When La4As3N (Pm-3m) is calculated with r²SCAN (remark: doubtful: the cell and its end members may not have kept one structure), the alloy formation enthalpy from the Fm-3m parent compounds LaN and LaAs is 256.0 meV atom⁻¹.